First-principles data

Formula; Space group; System; Functional; Remark; Result
Ni(EtCp) adsorbed on Al/Ni-terminated NiAl(110); -; -; rev-vdW-DF2; -; "minimum Ni-Ni bond length between adsorbate and surface 2.39 angstrom; shortest Ni-Al distance (adsorbate Ni, surface Al) 2.46 angstrom; d_max(C-C) within the adsorbate 1.53 angstrom; d_max(Ni-C) within the adsorbate 2.15 angstrom"
LiNbO3; R3c, #161; LiNbO3 structure, under uniaxial tensile stress along [2-1-10]; DFT (PBEsol); -; "true stress at 1% tensile strain 1.61 GPa; true stress at 2.5% tensile strain 4.03 GPa; true stress at 5% tensile strain 7.56 GPa; true stress at 6.2% tensile strain 8.93 GPa; true stress at 7.5% tensile strain 9.79 GPa; true stress at 8% tensile strain 9.97 GPa"
one Rh atom on free-standing monolayer h-BN with a single B vacancy, at 2% biaxial tension; -; where it lands; r2SCAN+rVV10; -; "Bader charge of Rh 0.89 e; Hirshfeld magnetic moment of Rh 0.00 μ_B; total magnetisation 0 μ_B; minimum Rh–N separation 1.90 angstrom"
T-phase (P42/nmc) Hf0.5Zr0.5O2 (001) film with 6 layers of metal ions and vacuum on both sides; -; Miller indices referred to a 3.6 × 3.6 × 5.2 Å cell, alternating Hf and Zr planes, 1 O replaced by NH per 26 Å² cell on each surface; one-shot HSE06 on r2SCAN+rVV10 orbitals and geometries; "not checked against measurements; sensitive to the arrangement of H; the k-mesh can miss a band edge"; χ (bulk CBM, two-surface average) 1.90 eV
gaseous IrH2F2; -; name: difluorodihydridoiridium; B2GP-PLYP-D3(BJ)//ωB97X-D3(BJ); not checked against measurements; "vertical IE 10.22 eV; adiabatic ionization energy (rearranged cation) 9.57 eV; vertical electron affinity 1.90 eV; EA_ad 2.36 eV; vertical detachment energy (VDE) of the anion 2.74 eV"
interstitial N at the Σ3 (111)[1-10] symmetric tilt grain boundary in fluorite NiSi2; -; one segregated atom for every 0.88 nm² of boundary; DFT (PBEsol); not checked against measurements; lowest segregation energy relative to an interstitial site in bulk NiSi2 (negative = favored) -0.76 eV
amorphous In-Ga-Zn-O (In:Ga:Zn = 3:1:2); -; "In atom (bonded to 6 O; 3.38 Å from the defect) at interstitial H (charge +1; as a hydroxyl; nearest metals In at 2.6 Å, In at 2.7 Å, In at 2.8 Å, Ga at 2.8 Å and In at 2.9 Å)"; r2SCAN meta-GGA; "not checked against measurements; a learned potential made the glass; without the cell's charged background, about 0.2 eV higher per unit of positive charge; with the core hole its sign may differ"; "In 1s binding energy shift without final-state effects, relative to the In average in the defect-free film 0.15 eV; defect-induced initial-state shift in the In 1s binding energy of the same atom 0.18 eV"
amorphous In-Zn oxide (In:Zn = 2:1); -; "O atom (bonded to 3 In; 3.94 Å from the defect) at an O vacancy holding one H (charge -1; as H on metal; the missing O was bonded to 3 In; nearest metals In at 2.0 Å, In at 2.0 Å, In at 2.2 Å, In at 3.3 Å and In at 3.8 Å)"; r2SCAN meta-GGA; "such values missed their lab check; a learned potential made the glass; the structure isn't a minimum in HSE06; it may ionize in a larger cell; metals trap two of the electrons, and in HSE06 such forms are almost never as stable as charge +1; includes a lasting rearrangement of the glass"; "¹⁷O C_Q 4.54 MHz; quadrupole asymmetry parameter η 0.48"